DFT results

With rev-vdW-DF2, we obtain for V₃Al [No. 223] (remark: has imaginary modes) a shortest Al-V interatomic distance of 2.671 Å and a shortest V-V interatomic distance of 2.389 Å.